First-principles data

## orthorhombic intermetallic La2Pd3Hg5 in Ibam, No. 72
DFT (r2SCAN) results
average volume per atom: 22.9 Å3/atom

## KNaB2Te2O10 in Pna21
DFT (r2SCAN) results
average volume per atom: 11.8 Å3/atom